Within r2SCAN+rVV10, TaScMg₂O₆ (space group R3, #146) (+1.5% biaxial strain in the (0001) plane) is found to have a strain energy per atom of 5.539 meV/atom and an avg. in-plane stress (+ = tension) of 5.348 GPa.
TaZrScO₆ (space group P4₂nm, #102) (+2.4% biaxial strain in the (001) plane, other dimensions held) was studied in DFT-PBEsol, where its lowest zone-centre optic mode frequency (negative when imaginary) equals 50.73 cm⁻¹.